First-principles data

Crystal & Symmetry & Method & CIE L* & a* value & Color parameter b* & CIELAB chroma C* \\
\hline
YPt & Cmcm & DFT (r2SCAN) & 73 & -5 & -4 & 7 \\
Pd$_{8}$Pt$_{2}$Sb & C2/m & DFT (r2SCAN) & 85 & 1 & 3 & 3 \\
In5Bi3 & Cmmm & r2SCAN+rVV10 & 92 & 1 & -2 & 2 \\
Sr$_{2}$Pd$_{3}$InAs$_{4}$ & P$\bar{4}$m2 & DFT (r2SCAN) & 69 & 5 & 5 & 7 \\
La2Pd2Sn & Immm & DFT (r2SCAN) & 75 & 0.00 & 6 & 6 \\
Sc$_{3}$CSe$_{2}$ & C2/m & DFT (r2SCAN) & 64 & -7 & -1 & 7 \\
Sr$_{2}$AgIn$_{6}$ & C2/m & DFT (r2SCAN) & 85 & 1 & -1 & 2 \\
HfNb$_{2}$AlC$_{2}$ & P6$_{3}$/mmc & DFT (r2SCAN) & 74 & 3 & 2 & 4 \\
LuTaB$_{4}$ & Immm & DFT (r2SCAN) & 77 & 2 & 4 & 5 \\
Ca2Ni2In & C2/c & DFT (r2SCAN) & 81 & -1 & 6 & 6 \\
YSn$_{2}$Ge & P4/mmm & DFT (r2SCAN) & 87 & 0.00 & 1 & 1 \\
Ca$_{4}$ScNb$_{3}$N$_{8}$ & R$\bar{3}$m & DFT (r2SCAN) & 57 & -7 & -12 & 14 \\